DFT results

an extra Ir atom in amorphous Ru70Ta30, relaxed from the largest voids, mean over sites; PBEsol on r²SCAN geometries (remark: the same calculation in r2SCAN missed its lab check; a learned potential made the glass; single hops understate the barrier to diffusion); E_m of the easiest single hop: 2.00 eV
an extra Al atom in amorphous WSi2, relaxed from the largest voids, mean over sites; r2SCAN (remark: this method missed its lab check; a learned potential made the glass; other atoms move most in some hops; a lower path may be missing; single hops understate the barrier to diffusion); E_m of the easiest single hop: 1.20 eV; formation energy of the saddle-point configuration of the lowest-barrier hop, with μ_Al = E(bulk Al): 1.02 eV
Si atom inserted into amorphous Ti42Si8N50, starting positions at the largest voids, after relaxation, mean over sites; RPBE on r²SCAN geometries (remark: the same calculation in r2SCAN missed its lab check; a learned potential made the glass; other atoms move most in some hops; the glass settled further at some sites; single hops understate the barrier to diffusion); E_m of the easiest single hop: 0.92 eV; formation energy of the saddle-point configuration of the lowest-barrier hop, with μ_Si = E(bulk Si): 1.52 eV
Si atom inserted into amorphous Ta50N32O18, starting positions at the largest voids, after relaxation, mean over sites; PBEsol on r²SCAN geometries (remark: the same calculation in r2SCAN missed its lab check; a learned potential made the glass; the glass settled further at some sites; single hops understate the barrier to diffusion); E_m of the easiest single hop: 1.20 eV; formation energy of the saddle-point configuration of the lowest-barrier hop, with μ_Si = E(bulk Si): 1.43 eV
Mg atom inserted into amorphous Ta36Si14N50, starting positions at the largest voids, after relaxation, mean over sites; r2SCAN (remark: this method missed its lab check; a learned potential made the glass; some hops end in hardly any well; the glass settled further at some sites; single hops understate the barrier to diffusion); E_m of the easiest single hop: 2.31 eV; formation energy of the saddle-point configuration of the lowest-barrier hop, with μ_Mg = E(bulk Mg): 1.48 eV
Al atom inserted into amorphous Cu50Zr50, starting positions at the largest voids, after relaxation, mean over sites; RPBE on r²SCAN geometries (remark: the same calculation in r2SCAN missed its lab check; a learned potential made the glass; other atoms move most in some hops; single hops understate the barrier to diffusion); E_m of the easiest single hop: 0.64 eV
Sb atom inserted into amorphous Ta36Si14N50, starting positions at the largest voids, after relaxation, mean over sites; r2SCAN (remark: this method missed its lab check; a learned potential made the glass; the glass settled further at some sites; other atoms move most in some hops; single hops understate the barrier to diffusion); E_m of the easiest single hop: 1.89 eV; formation energy of the saddle-point configuration of the lowest-barrier hop, with μ_Sb = E(bulk Sb): 4.17 eV
an extra Bi atom in amorphous Pd78Cu6Si16, relaxed from the largest voids, mean over sites; PBEsol on r²SCAN geometries (remark: the same calculation in r2SCAN missed its lab check; a learned potential made the glass; single hops understate the barrier to diffusion); E_m of the easiest single hop: 1.16 eV
Ag atom inserted into amorphous Ta4N, starting positions at the largest voids, after relaxation, mean over sites; PBEsol on r²SCAN geometries (remark: the same calculation in r2SCAN missed its lab check; a learned potential made the glass; other atoms move most in some hops; single hops understate the barrier to diffusion); E_m of the easiest single hop: 2.12 eV; formation energy of the saddle-point configuration of the lowest-barrier hop, with μ_Ag = E(bulk Ag): 2.97 eV
P atom inserted into amorphous Ti42C17N41, starting positions at the largest voids, after relaxation, mean over sites; PBEsol on r²SCAN geometries (remark: the same calculation in r2SCAN missed its lab check; a learned potential made the glass; some hops end in hardly any well; single hops understate the barrier to diffusion); E_m of the easiest single hop: 1.24 eV; formation energy of the saddle-point configuration of the lowest-barrier hop, with μ_P = E(bulk P): 1.30 eV
Rh atom inserted into amorphous WN, starting positions at the largest voids, after relaxation, mean over sites; r2SCAN (remark: this method missed its lab check; a learned potential made the glass; the glass settled further at some sites; single hops understate the barrier to diffusion); E_m of the easiest single hop: 1.45 eV; formation energy of the saddle-point configuration of the lowest-barrier hop, with μ_Rh = E(bulk Rh): 2.02 eV
Mo atom inserted into amorphous Ru46W28N26, starting positions at the largest voids, after relaxation, mean over sites; RPBE on r²SCAN geometries (remark: the same calculation in r2SCAN missed its lab check; a learned potential made the glass; other atoms move most in some hops; some hops don't start from their lowest state; single hops understate the barrier to diffusion); E_m of the easiest single hop: 1.09 eV; formation energy of the saddle-point configuration of the lowest-barrier hop, with μ_Mo = E(bulk Mo): 1.51 eV